Compound, Symmetry, Method, Remark, "E_mix (ref. LaYNb2O8 and LaYTa2O8, both C2) [meV per atom]"
monoclinic NbTaYLaO8, #5, r2SCAN+rVV10, doubtful: it includes the strain energy of another functional's geometry, 0.413